Simulation summary

We ran PBEsol on r2SCAN+rVV10 geometries on a substrate-free Hf0.5Zr0.5O2 film with a thickness of 10 cation layers, cut parallel to the (111) plane of the polar Pca21 crystal (polar axis along c, alternating Hf and Zr planes, 4 H2O adsorbed on each surface and 1 H⁺ transferred from the positive to the negative surface per 45 Å² cell) (remark: not checked against measurements) and found that its surface energy (mean of both faces, relative to the crystal and free H2O at 0 K) is -0.4 J/m², its energy relative to the bulk monoclinic (P21/c) phase and free H2O at 0 K is -1.2 meV per cation, its energy of the crystal that it was cut from relative to the bulk monoclinic (P21/c) phase is 55.2 meV per cation and its energy change from the bare film (per cell, taking up H2O, negative if favorable) is -10.743 eV.